SrInF5 (space group P-1); PBEsol; compression modulus 49 GPa
NaSnCl3 (space group R3c); PBEsol; compression modulus 15 GPa
K3PS3 (space group R3m); PBEsol; compression modulus 18 GPa
Li2Ba2PAs (space group P-6m2); PET-OMat-S+D3(BJ) (machine-learned potential); compression modulus 41 GPa